DFT results

| crystal | symmetry | case | theory | remark | result |
|---|---|---|---|---|---|
| cubic AlSc | Pm3̄m, cubic | Sc antisite on the Al site | r2SCAN + dilute-defect thermodynamics | not checked against measurements | apparent defect formation energy at 300 °C, stoichiometric composition 0.82 eV; E_f^eff (300 °C, 0.2 at.% excess Al) 1.95 eV; E_f^eff (300 °C, 0.2 at.% excess Sc) 0.00 eV |
| tetragonal pentamolybdenum trisilicide | I4/mcm, tetragonal | Mo vacancy, 4-fold Wyckoff position with -42m site symmetry | PBEsol + dilute-defect thermodynamics | the same calculation in r2SCAN missed its lab check on diffusion in compounds | apparent defect formation energy at 300 °C, stoichiometric composition 1.16 eV; E_f^eff (300 °C, 0.2 at.% excess Mo) 1.65 eV; E_f^eff (300 °C, 0.2 at.% excess Si) 0.64 eV |
| tetragonal niobium trialuminide | I4/mmm, tetragonal | Nb antisite on the Al site, Wyckoff multiplicity 2, site symmetry 4/mmm, D0_22 structure | PBEsol + dilute-defect thermodynamics | not checked against measurements | apparent defect formation energy at 300 °C, stoichiometric composition 1.74 eV; E_f^eff (300 °C, 0.2 at.% excess Al) 4.06 eV; E_f^eff (300 °C, 0.2 at.% excess Nb) 0.00 eV |
| monoclinic Mo₃Al₈ | C2/m, monoclinic | interstitial Mo, in an interstitial hole, non-split, lowest formation energy among the sites found, unit cell with beta = 101 deg | RPBE + dilute-defect thermodynamics | not checked against measurements | apparent defect formation energy at 300 °C, stoichiometric composition 5.24 eV; E_f^eff (300 °C, 0.2 at.% excess Al) 6.61 eV; E_f^eff (300 °C, 0.2 at.% excess Mo) 4.09 eV |
| TiSi2 | Cmcm | Ti vacancy | PBEsol + dilute-defect thermodynamics | the same calculation in r2SCAN missed its lab check on diffusion in compounds | apparent defect formation energy at 300 °C, stoichiometric composition 1.05 eV; E_f^eff (300 °C, 0.2 at.% excess Si) 0.00 eV; E_f^eff (300 °C, 0.2 at.% excess Ti) 2.56 eV |
| orthorhombic calcium monosilicide | Cmcm, orthorhombic | Si vacancy | r2SCAN + dilute-defect thermodynamics | this method missed its lab check on diffusion in compounds; uses lower magnetic states in which it wasn't relaxed | apparent defect formation energy at 300 °C, stoichiometric composition 1.41 eV; E_f^eff (300 °C, 0.2 at.% excess Ca) 0.00 eV; E_f^eff (300 °C, 0.2 at.% excess Si) 2.57 eV |
| tetragonal CaAl₄ | I4/mmm, tetragonal | Al vacancy, 4-fold Wyckoff position with 4mm site symmetry | RPBE + dilute-defect thermodynamics | the same calculation in r2SCAN missed its lab check on diffusion in compounds | apparent defect formation energy at 300 °C, stoichiometric composition 0.60 eV; E_f^eff (300 °C, 0.2 at.% excess Al) 0.73 eV; E_f^eff (300 °C, 0.2 at.% excess Ca) 0.06 eV |
| orthorhombic AlZr | Cmcm, orthorhombic | Zr vacancy | r2SCAN + dilute-defect thermodynamics | this method missed its lab check on diffusion in compounds; uses lower magnetic states in which it wasn't relaxed | apparent defect formation energy at 300 °C, stoichiometric composition 3.06 eV; E_f^eff (300 °C, 0.2 at.% excess Al) 2.38 eV; E_f^eff (300 °C, 0.2 at.% excess Zr) 3.74 eV |
| tetragonal dihafnium silicide | I4/mcm, tetragonal | interstitial Si, most favourable hollow-site position identified, excluding dumbbell configurations | RPBE + dilute-defect thermodynamics | not checked against measurements | apparent defect formation energy at 300 °C, stoichiometric composition 4.36 eV; E_f^eff (300 °C, 0.2 at.% excess Hf) 6.78 eV; E_f^eff (300 °C, 0.2 at.% excess Si) 2.73 eV |
| Al3Ta | I4/mmm | interstitial Ta, Ta-Al dumbbell on Al's site, oriented about ⟨001⟩, D022 structure | r2SCAN + dilute-defect thermodynamics | not checked against measurements | apparent defect formation energy at 300 °C, stoichiometric composition 7.23 eV; E_f^eff (300 °C, 0.2 at.% excess Al) 8.64 eV; E_f^eff (300 °C, 0.2 at.% excess Ta) 6.18 eV |
| cubic zirconium trialuminide | Pm3̄m, cubic | Al antisite on the Zr site | r2SCAN + dilute-defect thermodynamics | not checked against measurements | apparent defect formation energy at 300 °C, stoichiometric composition 1.65 eV; E_f^eff (300 °C, 0.2 at.% excess Al) 0.76 eV; E_f^eff (300 °C, 0.2 at.% excess Zr) 2.71 eV |
| hexagonal palladium silicide | P6̄2m, hexagonal | Si vacancy, 1-fold Wyckoff position with -62m site symmetry | PBEsol + dilute-defect thermodynamics | the same calculation in r2SCAN missed its lab check on diffusion in compounds; the crystal distorts easily, so it may depend on the cell | apparent defect formation energy at 300 °C, stoichiometric composition 1.92 eV; E_f^eff (300 °C, 0.2 at.% excess Pd) 0.74 eV; E_f^eff (300 °C, 0.2 at.% excess Si) 2.72 eV |
| Al3V | I4/mmm | Al vacancy, site of multiplicity 2 and symmetry 4/mmm, D022 structure | PBEsol + dilute-defect thermodynamics | the same calculation in r2SCAN missed its lab check on diffusion in compounds | apparent defect formation energy at 300 °C, stoichiometric composition 1.83 eV; E_f^eff (300 °C, 0.2 at.% excess Al) 2.25 eV; E_f^eff (300 °C, 0.2 at.% excess V) 1.51 eV |
| Zr4Al3 | P6/mmm | Zr on Al's site paired with interstitial Al, lowest such form found | RPBE + dilute-defect thermodynamics | not checked against measurements | apparent defect formation energy at 300 °C, stoichiometric composition 4.56 eV; E_f^eff (300 °C, 0.2 at.% excess Al) 5.16 eV; E_f^eff (300 °C, 0.2 at.% excess Zr) 3.95 eV |
| orthorhombic Rh₂Si | Pnma, orthorhombic | interstitial Si, Si-Rh dumbbell on Rh site, lowest-energy form found | PBEsol + dilute-defect thermodynamics | not checked against measurements | apparent defect formation energy at 300 °C, stoichiometric composition 4.03 eV; E_f^eff (300 °C, 0.2 at.% excess Rh) 5.06 eV; E_f^eff (300 °C, 0.2 at.% excess Si) 2.28 eV |
| orthorhombic hafnium disilicide | Cmcm, orthorhombic | Si vacancy, Wyckoff site with 4 equivalent positions per conventional cell, point symmetry m2m, lowest such form identified | r2SCAN + dilute-defect thermodynamics | this method missed its lab check on diffusion in compounds | apparent defect formation energy at 300 °C, stoichiometric composition 0.63 eV; E_f^eff (300 °C, 0.2 at.% excess Hf) 0.00 eV; E_f^eff (300 °C, 0.2 at.% excess Si) 0.94 eV |